Formula; Method; Remark; Result
CH3CHCHC(ads) → CH2CHCHC(ads) + H(ads) on the Mo(110) surface; rev-vdW-DF2; this method missed its lab check; activation energy from the adsorbed reactant 0.49 eV
CH3CH(CH3)OH(ads) → CH3CH(CH2)OH(ads) + H(ads) on the Ru(0001) surface; rev-vdW-DF2; this method missed its lab check; "activation energy from the adsorbed reactant 0.60 eV; saddle-point energy with respect to the gaseous reactant -0.31 eV"